Simulation summary

At the r²SCAN+rVV10 level, an isolated Ti adatom on Mo(110) under 1.5% biaxial tensile strain shows a closest Mo separation at the diffusion saddle point (lowest-barrier hop) of 2.46 Å, a height above the topmost atom of the clean surface at the saddle point of the lowest-barrier hop of 1.95 Å, a Bader charge at the transition state of the lowest-barrier hop of 0.75 e and an abs(ms) of the adatom from Hirshfeld partitioning, saddle point of the lowest-barrier hop of 1.17 Bohr magnetons.